{"compound": "GaAs", "system": "interstitial nitrogen atom (N_i), charge state -1, Cs symmetry", "method": "HSE06 at r²SCAN's lattice", "bond length r(N–As) at the defect centre (64-site cell, one-point Brillouin-zone sampling) [Å]": 1.840}